First-principles data

## Ga2(NH2)F5(20-1) (space group C2)
r²SCAN results
remark: may be polar
surface energy: 1.2 J m-2

## double perovskite Ba2MgMoO6(100)
r2SCAN+rVV10 results
surface energy: 1.4 J m-2

## ZrSn3O8 (space group Cmmm), (100) surface
r²SCAN results
surface energy: 1.4 J m-2

## AcPt2As2 (space group Pnma), (201) surface
r²SCAN results
remark: perhaps lowered by a distortion
surface energy: 0.9 J m-2